{"compound": "amorphous InGaZnO4 of low density (5.24 g/cm³)", "system": "O atom (bonded to 2 In and 1 Ga; 3.29 Å from the defect) at an O vacancy (charge 0; the missing O was bonded to 2 Ga and 1 Zn; nearest metals Zn at 1.4 Å, Ga at 1.7 Å, Ga at 2.8 Å, Ga at 3.6 Å and In at 3.7 Å)", "method": "LAK on r2SCAN geometries", "remark": "such values missed their lab check; a learned potential made the glass", "¹⁷O C_Q [MHz]": 4.27}